First-principles data

formula & case & functional & remark & Et − Ev (+2/+1), 4H-SiC [eV] \\
\hline
substitutional C on the Si site near the SiO2/4H-SiC(1-100) interface & depth 0.3 Å on the 4H-SiC side of interface 2, 3C+1O coordination & HISS & one site in one model; a metastable level in HSE06; includes a wider rearrangement of the stack; the same calculation in HSE06 missed its lab check & 1.23 \\